According to r²SCAN, an O atom (bonded to 2 In, 1 Ga and 1 Zn; 3.18 Å from the defect) at an O vacancy (charge 0; the missing O was bonded to 2 Ga and 1 Zn; nearest metals Zn at 1.4 Å, Ga at 1.6 Å, Ga at 2.6 Å, Ga at 3.2 Å and Zn at 3.5 Å) in a-InGaZnO4 cooled at a rate of 3 × 10¹² K/s (remark: not checked against measurements; a learned potential made the glass; with the core hole its sign may differ) has an initial-state O 1s binding-energy shift (relative to its element's mean in the defect-free film) of 0.31 eV and an initial-state O 1s binding-energy shift (relative to the same atom without the defect) of -0.17 eV.